First-principles data

At the r²SCAN+rVV10 level, the band of the bend of CH bonded to two C (mixed with the C-C stretch of CH bonded to two C; the highest in wavenumber of 8 such; one mode per cell) at the reacting site after the step O-H* + SiPh(OMe)3 → O-SiPh(OMe)2* + MeOH on (101) surface of α-cristobalite SiO2 with 4.9 Q³ silanols/nm² (supercell cross-section 1.6 nm²) (remark: not checked against measurements; the product may have lower forms) shows an IR intensity per cell with the field normal to the surface of 7.0 km/mol.